With revM11, we obtain for CeOI2 [R3m] a calculated bandgap energy of 5.57 eV. With DFT (PBEsol), we obtain for Zn3Sn2Se2Te3 [C2/m] a calculated density of 6.683 g/cm^3, a mean distance to the closest neighbouring atom of 2.691 angstrom, a lattice parameter a of 13.54 angstrom, a cell parameter along the b axis of 4.117 angstrom, a lattice constant c of 10.19 angstrom and a β (conventional cell) of 121.5 °. Calculations on diarsenic tritelluride [C2/m] with rev-vdW-DF2 (remark: doubtful: it relaxed to a cell whose proportions differ from the given one's by over 8%) yield an average volume per atom of 28.7 Å³ per atom. Calculations on DyInSe2 [R-3m] with DFT (PBEsol) yield a ΔHf of -1.25 eV per atom.